First-principles data

[r²SCAN+rVV10] Si2Cl6 adsorbed on amorphous HfO2 with 6.7 OH per nm², coverage 0.84 per nm², intact (remark: not checked against measurements; one small patch, and a learned potential made the glass; at best metastable, as a reacted form is lower in r2SCAN+rVV10): adsorption energy (negative if bound) = -1.76 eV
[r2SCAN] gallium(III) nitride, F_N defect, in its lowest form at each charge (remark: not checked against measurements): relaxation volume (charge +2, Fermi level at the valence band top) = 7.0 Å³, relaxation volume (charge +2, Fermi level at the conduction band bottom) = 18.4 Å³, slope of the formation energy with tensile biaxial strain in the (001) plane (charge +2, Fermi level at the valence band top) = -195 meV/%, slope of the formation energy with tensile strain under uniaxial stress along [100] (charge +2, Fermi level at the valence band top) = -66 meV/%
[LAK ΔSCF on r²SCAN geometries] amorphous HfO2 between TiN(001) electrodes with 5.2 more O per nm², O atom (bonded to 1 Ti at 1.74 Å and 1 Hf at 2.12 Å with an angle of 151°; 1.7 Å from the defect's centre; 1.9 Å into the amorphous HfO2 from the electrode's outer plane) at a Ti vacancy (in the electrode's outer plane) in a stack (remark: atoms' shifts narrowly missed their lab check; one small model of the interface; the stack has a lower, rebuilt form; atoms move off their sites; the shift's zero is unsure by a few tenths of an eV): core-level O 1s binding-energy shift (relative to the mean line 3 to 5.5 Å from the metal in the amorphous HfO2 without the defect) = -0.64 eV
[r²SCAN on HSE06 geometries] 4H-SiC in P63mc, P on Si's site next to interstitial N, 4H polytype, charge +1, spin 1/2, on the quasi-cubic site of Si, about C1 symmetry, nucleus: C with 4 Si at 1.86 to 1.88 Å, 2.83 Å from the atom with the most spin, mean of 2 alike: net spin on the atom (in its Voronoi cell) = 0.023 electrons
[PBEsol] cluster of 4 Cu atoms on Mo(110), lowest form found, unreacted with the surface (remark: the same calculation in r2SCAN+rVV10 missed its lab check): binding energy per atom against isolated adatoms (positive if bound) = 0.26 eV, energy to detach one atom as an isolated adatom = 0.45 eV, energy per atom relative to the bulk metal = 0.07 eV, binding energy per atom against free atoms (positive if bound) = 4.00 eV, energy to split into adsorbed clusters of 2 and 2 atoms = 0.51 eV
[r²SCAN+rVV10] polar orthorhombic (Pca21) ZrO2 with Al on 6.25% of the cation sites and compensating vacancies on 1.56% of the O sites, (001) film at +1% biaxial strain, one quasi-random Zr30Al2O63 cell, single domain, axis 1 the long one and 3 along the polarization as counted from fluorite: clamped-ion piezoelectric constant e33 = 0.53 C/m², internal-strain part of the piezoelectric constant e33 = -1.93 C/m², clamped-ion elastic constant C33 = 424 GPa
[r²SCAN+rVV10] (Mg, Si) co-doped layered hexagonal GaN with 25% Mg and 25% Si on the cation sites, layers held flat, stress-free, one quasi-random Ga24Mg12Si12N48 cell: effective coordination number of Ga = 3.9, mean bond length of Ga = 1.959 Å, effective coordination number of Mg = 4.6, mean bond length of Mg = 2.087 Å, effective coordination number of Si = 3.8, mean bond length of Si = 1.796 Å
[r²SCAN+rVV10] unsupported (100) nanosheet comprising 3 cationic layers of t-Hf0.5Zr0.5O2 (P42/nmc), indexed on a 3.6 × 3.6 × 5.2 Å cell, Hf and Zr in alternate planes, bare (remark: not checked against measurements; the film left that phase as it relaxed, and what it became depends on the search): mean bond length in cation layer 1 (counted from the face with the higher vacuum level) = 2.077 Å, mean bond length in cation layer 2 (counted from the face with the higher vacuum level) = 2.107 Å, mean bond length in cation layer 3 (counted from the face with the higher vacuum level) = 2.078 Å
[r²SCAN+rVV10] SiMe3(NHSiMe3) adsorbed on bare anatase TiO2(101), coverage 0.52 per nm², intact: deformation energy of the surface = 0.35 eV, deformation energy of the adsorbate = 0.71 eV, interaction energy of the deformed adsorbate and surface = -2.16 eV, nonlocal dispersion term of the adsorption energy = -0.68 eV
[PBEsol on rescaled r²SCAN geometries] cobalt disilicide in No. 225, isolated 1.88 nm thick (110) slab, 10 atomic layers, 300 K, current along [001] (remark: not checked against measurements): ballistic conductance per width (Fermi level shifted by -0.2 eV) = 12.6 G₀/nm, ballistic conductance per width (Fermi level shifted by -0.1 eV) = 11.7 G₀/nm, ballistic conductance per width (Fermi level shifted by +0.1 eV) = 12.1 G₀/nm, ballistic conductance per width (Fermi level shifted by +0.2 eV) = 13.1 G₀/nm
[PBEsol ΔSCF on r²SCAN+rVV10 geometries] bare Ru(0001), surface Ru atom (bonded to 9 Ru, and to Mo of the adsorbate; 0.1 Å below the adsorbate-free surface's top heavy atom) beside the adsorbed product of the step MoOCl4 → MoOCl3* + Cl*, coverage 0.99 per nm² (remark: its lab check passed, but had no case like this; the product may have lower forms): core-level Ru 3d5/2 binding energy (from the Fermi level, calibrated to one measured line) = 279.64 eV, core-level Ru 3d5/2 binding-energy shift (relative to the substrate's own line) = -0.35 eV
[scalar-relativistic Hartree-Fock] isolated neutral Be–N atom pair, lowest electronic state found, relative to the separate atoms (remark: not checked against measurements): interaction energy (1.2 Å apart) = 2.048 eV, interaction energy (1.3 Å apart) = 0.347 eV
[r2SCAN] a-In-Ga-Zn-O (In:Ga:Zn = 10:1:1) containing an F_i defect, at a site where it rests at charge -1 as a fluoride ion, with F bonded to In at 2.24 Å, Zn at 2.40 Å, In at 2.51 Å, In at 2.64 Å, Fermi level at the conduction band minimum, against ½F2 (remark: a learned potential made the glass; not checked against measurements; one site in one model): formation energy (charge -1) = -3.19 eV
[r²SCAN+rVV10] free-standing α-Al2O3(01-12) slab (corundum, R-3c) with 7 cation layers, indexed on a 4.8 × 4.8 × 13.0 Å cell, bare (remark: not checked against measurements): spacing between cation layers 1 and 2 (counted from the face with the higher vacuum level) = 1.874 Å, spacing between cation layers 2 and 3 (counted from the face with the higher vacuum level) = 1.453 Å, spacing between cation layers 3 and 4 (counted from the face with the higher vacuum level) = 2.047 Å, spacing between cation layers 4 and 5 (counted from the face with the higher vacuum level) = 1.405 Å, spacing between cation layers 5 and 6 (counted from the face with the higher vacuum level) = 2.116 Å, spacing between cation layers 6 and 7 (counted from the face with the higher vacuum level) = 1.277 Å
[ωB97X-D3(BJ)] gaseous Ga(OEt)3, name: triethoxogallium: Hirshfeld charge on the Ga atom = 0.66 e, Hirshfeld charge on each ethoxo ligand = -0.22 e
[CCSD(T)//ωB97X-D3(BJ)] the gas-phase dissociation WClBr2 → WClBr + Br (remark: not checked against measurements; a ground state's spin is unsure): bond dissociation energy at 0 K = 3.74 eV
[ωB97M-V without VV10//ωB97X-D3(BJ)] gaseous SnCl2(NEt2), name: dichloro(diethylamido)tin (remark: not checked against measurements): mean static electronic polarizability = 19.5 Å³
[a collision-limit estimate on PBE0-D3(BJ)] gas-phase reaction Zr(MeCp)Et3 → Zr(MeCp)Et2 + Et (remark: not checked against measurements): log10 of an upper bound on the high-pressure rate constant in s⁻¹ (200 °C) = -7.8, log10 of an upper bound on the high-pressure rate constant in s⁻¹ (300 °C) = -3.0, log10 of an upper bound on the high-pressure rate constant in s⁻¹ (400 °C) = 0.4
[PBE0-D3(BJ)/SMD//B3LYP-D4 with no outer waters] reaction [Sn(H2O)5]²⁺ + H2PO4⁻ ⇌ [Sn(H2PO4)(H2O)4]⁺ + H2O in aqueous solution, ligand, in any protonation state: phosphate (remark: the same calculation in ωB97M-V/SMD missed its lab check; the method's mean absolute error on like measurements is 8.8 log units): log10 of the binding constant at 25 °C = 8.6
[harmonic transition-state theory on RPBE//rev-vdW-DF2] SiCl2I2* dissociation to SiClI2* + Cl* over the Ru/Si-terminated CsCl-type RuSi(110) slab (remark: the path may rise further; it probably has a faster way to split; only an estimate, as no saddle converged; further bonds break past the saddle): log10 of the backward rate constant in s⁻¹ (300 °C, per site at unit coverages) = 2.5, log10 of the reaction probability per collision from the gas (300 °C) = -8.5
[scalar-relativistic ωB97M-V] isolated neutral Fe–Tl atom pair, lowest electronic state found, relative to the separate atoms (remark: not checked against measurements; lacks spin-orbit coupling, which matters here): interaction energy (1.6 Å apart) = 15.16 eV, interaction energy (1.8 Å apart) = 6.104 eV, interaction energy (2 Å apart) = 1.928 eV, interaction energy (2.2 Å apart) = 0.109 eV, interaction energy (2.4 Å apart) = -0.603 eV
[ωB97M-V//ωB97X-D3(BJ)] the gas-phase dissociative ionization e⁻ + In(CH2Ph)Cl2 → InCl2⁺ + CH2Ph + 2 e⁻ (remark: not checked against measurements): thermochemical threshold energy at 0 K = 10.27 eV
[ωB97M-V/C-PCM//B3LYP-D4] the aqueous cleavage of the Si-C bond of Si(OH)2F-CH2SiH3 (a cluster model of SiC or SiCO) by OH⁻, 3 further explicit waters, etchant at 1 mol/L, associative path (remark: this method missed its lab check; the change with temperature is unreliable): log10 of the Eyring rate per bond in s⁻¹ (80 °C, 1 mol/L of etchant) = -3.4
[DD-RSH-CAM] diamond cubic Si in Fd-3m, Li on Si's site: emission width at 300 K (hole capture at charge -1) = 0.22 eV